First-principles data

Q: What does phonons alone in r2SCAN, at 300 K give for Ni$_{2}$CaAs$_{2}$ (I4/mmm)?
A: The mean free path of electrons at 300 K in r2SCAN is 5.3 nm.

Task: estimate the r²SCAN result for SnOF2 (C2/c).
Answer: net magnetic moment 0.00 μB/atom

Task: estimate the HSE06, on the structure from r2SCAN+U, of the electrons alone, at long wavelengths result for TaCu$_{2}$Gd$_{2}$LaSrO$_{10}$ (P$\bar{1}$).
Answer: refractive index 2.150 and birefringence 0.142

Task: estimate the r²SCAN result for BeCuSi$_{3}$As$_{5}$ (011) (P1).
Answer: surface energy 0.86 J/m2

Task: estimate the a model fitted to full electron-phonon transport (PBEsol, on bands fitted to HSE06's, with spin-orbit coupling) result for ordered W$_{0.5}$Mo$_{0.5}$S$_{2}$ (Pmma) (carriers: electrons).
Answer: best power factor with electrons, as a mean over directions, by a model fitted to full matrix elements 6.3 μW/(cm K²)

Q: What does r²SCAN give for Cu$_{3}$YCa$_{2}$O$_{6}$ (C2/m)?
A: The resistivity times mean free path is 22.9 10⁻¹⁶ Ω m², the resistivity times mean free path, along the best axis is 14.8 10⁻¹⁶ Ω m² and the spin polarisation of the current, negative for the minority spin is 0.00 %.

In the lab, InS (Pnnm) shows a band gap of 2.07 eV (β, orthorhombic, indirect).
Task: estimate the HSE06 result for indium monosulfide (Pnnm).
Answer: calculated band gap 2.20 eV

Q: What does r2SCAN+rVV10 give for PdRb$_{6}$Ge$_{4}$Cl$_{24}$ (C2/m)?
A: The shear modulus is 6 GPa and the Young's modulus is 16 GPa.

Task: estimate the r²SCAN result for SiB$_{2}$S$_{3}$ (R$\bar{3}$m).
Answer: net magnetic moment 0.00 μB/atom

Task: estimate the r2SCAN+U result for V$_{3}$NbO$_{10}$ (P4).
Answer: shear modulus 38 GPa and Young's modulus 86 GPa

Task: estimate the r2SCAN+rVV10 result for HgAsP (C222$_{1}$).
Answer: bulk modulus 31 GPa

Task: estimate the r2SCAN+U result for MgThV2O8 (P21).
Answer: shear modulus 38 GPa and Young's modulus 99 GPa

Q: What does HSE06 give for Al$_{3}$Ge$_{2}$Sb$_{3}$ (R3m)?
A: The calculated least direct gap is 0.39 eV.

Q: What does rev-vdW-DF2 give for Sb$_{2}$As$_{2}$Te$_{5}$S (R3m)?
A: The formation energy is -0.08 eV/atom.

Q: What does an independent-particle absorption spectrum (r2SCAN+rVV10, shifted to HSE06's gap) give for ordered In$_{1.2}$Ga$_{0.8}$Te$_{5}$ (I$\bar{4}$)?
A: The calculated height of the onset of absorption above the band gap is 0.05 eV.

Q: What does r²SCAN give for EuNiIn4 (Cmcm)?
A: The bulk modulus is 62 GPa.